m-HfO$_{2}$, nearest-neighbor O$_\text{i}$–Ti$_\text{Hf}$ pair, charge +1, spin 1/2, about C1 symmetry, nucleus: Hf with 8 O at 2.08 to 2.35 Å, 2.17 Å from the atom with the most spin; hybrid DFT (HSE06) (remark: the isotropic part lacks core polarization); A$_{iso}$(¹⁷⁷Hf): -16.3 MHz; ¹⁷⁷Hf dipolar HFC A$_{dip}$ (A∥ = A$_{iso}$ + 2A_dip): -0.42 MHz